Computed values

* BaAu3Cu2 [P6/mmm, #191]: MACE-MPA-0 (machine-learned potential) lowest ω_opt(Γ) (< 0 if imaginary) 52.63 cm⁻¹
* LaCoAs [I4_1md, #109]: GGA-PBEsol lowest ω_opt(Γ) (< 0 if imaginary) 65.16 cm⁻¹
* VSnO2 [R-3m, #166]: GGA-PBEsol lowest ω_opt(Γ) (< 0 if imaginary) 56.36 cm⁻¹
* MgGaScSe2STe [P1, #1]: PET-MAD-S 1.6 (machine-learned potential) lowest ω_opt(Γ) (< 0 if imaginary) 64.69 cm⁻¹
* LaAu4Ag [F-43m, #216]: PET-OMat-S (machine-learned potential) lowest ω_opt(Γ) (< 0 if imaginary) 38.26 cm⁻¹
* RbCuSi2 [P42/mmc]: AM05 lowest ω_opt(Γ) (< 0 if imaginary) -61.32 cm⁻¹
* K3VTe4 [I-43m]: DFT-LDA lowest ω_opt(Γ) (< 0 if imaginary) 46.89 cm⁻¹
* Nb3NiO8 [Cm]: MACE-MPA-0 (machine-learned potential) lowest ω_opt(Γ) (< 0 if imaginary) 24.90 cm⁻¹
* Na2AuCuSe2 [C2/m, #12]: PET-OMAD-S+D3(BJ) (machine-learned potential) lowest ω_opt(Γ) (< 0 if imaginary) -26.51 cm⁻¹
* HgPt5Pd2 [I4/mmm, #139]: MACE-MPA-0 (machine-learned potential) lowest ω_opt(Γ) (< 0 if imaginary) 67.67 cm⁻¹
* AgGe2P3 [Cc, #9]: PET-MAD-S 1.6 (machine-learned potential) lowest ω_opt(Γ) (< 0 if imaginary) 42.92 cm⁻¹
* Co8NiIr [P3m1, #156]: PET-OMat-S (machine-learned potential) lowest ω_opt(Γ) (< 0 if imaginary) 42.86 cm⁻¹